DFT results

[WC] SrPt2ZnIn in I-4m2, Cu substituting for Zn, 1 in 5 (remark: doubtful: it includes the strain energy of another functional's geometry): energy of substitution = 0.65 eV
[r2SCAN+D3(BJ)] titanium monosulfide in P-6m2, P at the S position, 1 in every 27 substituted: energy of substitution = 1.11 eV
[r2SCAN+SOC] PdAuNiSn2 in P3m1, Sb at the Sn position (next to 3 Ni and 3 Pd), 1 in every 12 substituted (remark: doubtful: it includes the strain energy of another functional's geometry): energy of substitution = 0.36 eV
[r2SCAN] AgCu2Cl4 in P-42m, Zn at the Cu position, 1 in every 8 substituted (remark: doubtful): energy of substitution = -1.90 eV
[TM] WNiAl2 in Fm-3m, Zn at the Ni position, 1 in every 8 substituted (remark: doubtful: it includes the strain energy of another functional's geometry): energy of substitution = 0.94 eV
[r2SCAN] KNbO3 in Fd-3m, Hf substituting for Nb, 1 in 8 (remark: doubtful): energy of substitution = 0.63 eV
[PBEsol] Rb3LuF6 in C2/m, O at the F position (3-fold site), 1 in every 18 substituted: energy of substitution = 4.22 eV
[r2SCAN] Sc3GeTe2 in C2/c, Si at the Ge position, 1 in every 6 substituted: energy of substitution = 0.38 eV
[rMS-RPBEl] TaWMoP3 in R3, Hf at the W position, 1 in every 4 substituted (remark: doubtful: it includes the strain energy of another functional's geometry): energy of substitution = -1.62 eV
[r2SCAN] AlB2-type ZrB2 in P6/mmm, Al substituting for B, 1 in 16: energy of substitution = 3.25 eV
[SevenNet-0+D3(BJ) (machine-learned potential)] yttrium iodide, La at the Y position in a sheet, 1 in every 8 substituted: energy of substitution = -0.28 eV
[r2SCAN+D4] MgCd5Te6 in P-4m2, P at the Te position (site 1 of 3), 1 in every 12 substituted: energy of substitution = 1.85 eV
[r2SCAN] Bi2InS4I in C2/m, Sb at the S position (next to 1 Bi and 2 In), 1 in every 24 substituted: energy of substitution = 2.51 eV
[LDA] MgBiO3 in R3, Be at the Mg position (site 1 of 2), 1 in every 8 substituted (remark: doubtful: it includes the strain energy of another functional's geometry): energy of substitution = 2.13 eV
[r2SCAN] Mn2Fe2PtNi11 in P2/m, Co at the Fe position, 1 in every 4 substituted: energy of substitution = 0.64 eV
[LDA] Cd7HgS7Se in Cm, Ga at the Cd position (site 4 of 5), 1 in every 14 substituted (remark: doubtful: it includes the strain energy of another functional's geometry): energy of substitution = 0.70 eV
[r2SCAN] In7P6Sb in Cm, Cd at the In position (site 5 of 7), 1 in every 21 substituted: energy of substitution = 0.31 eV
[GAM] SrY2Sn9 in P4/mmm, Hf at the Y position, 1 in every 4 substituted (remark: doubtful: it includes the strain energy of another functional's geometry): energy of substitution = 2.22 eV
[PET-OMat-S (machine-learned potential)] In2Al2AsSb3 in Cm, Ge at the As position (next to 3 Al and 1 In), 1 in every 6 substituted: energy of substitution = 0.84 eV
[LDA] C15 TiCo2 in Fd-3m, Ag at the Ti position, 1 in every 16 substituted (remark: doubtful: it includes the strain energy of another functional's geometry): energy of substitution = 1.53 eV
[LDA] α-cristobalite beryllium fluoride in P4_12_12, Cl at the F position, 1 in every 16 substituted (remark: doubtful: it includes the strain energy of another functional's geometry): energy of substitution = 3.00 eV
[PBEsol] WC-type niobium nitride, La at the Nb position, 1 in every 18 substituted: energy of substitution = 3.74 eV
[r2SCAN+rVV10] Co3Si in P6_3/mmc, Mo at the Co position, 1 in every 18 substituted: energy of substitution = 0.44 eV
[LDA] V4CP2N in P-3m1, O at the N position, 1 in every 4 substituted (remark: doubtful: it includes the strain energy of another functional's geometry): energy of substitution = -0.23 eV
[HSE06] SnGe3Si10 in R3m, Sb at the Ge position (site 2 of 3), 1 in every 9 substituted (remark: doubtful: it includes the strain energy of another functional's geometry): energy of substitution = 1.22 eV
[HSE06] Cd3Ga2HfO8 in P1, Ag at the Cd position (site 3 of 3), 1 in every 6 substituted: energy of substitution = 3.05 eV
[r2SCAN+SOC] Mg3Y2Cu in R-3m, Ca at the Y position, 1 in every 8 substituted: energy of substitution = 0.15 eV
[r2SCAN+D3(BJ)] M-type LuTaO4 in C2/c, Re substituting for Lu, 1 in 4: energy of substitution = 10.01 eV
[MACE-MPA-0+D3(BJ) (machine-learned potential)] ordered GaP0.75As0.25 in Cmc2_1, Si at the As position, 1 in every 4 substituted: energy of substitution = 1.15 eV
[r2SCAN] Ti4Cu2O in Fd-3m, Zr substituting for Ti (6-fold site), 1 in 16: energy of substitution = 0.51 eV
[PBEsol] Ti6PdAu in Pm-3, Pt substituting for Pd, 1 in 4: energy of substitution = -1.23 eV
[GAM] perovskite zinc metagermanate in Pnma, Ru at the Ge position, 1 in every 8 substituted (remark: doubtful: it includes the strain energy of another functional's geometry): energy of substitution = 2.75 eV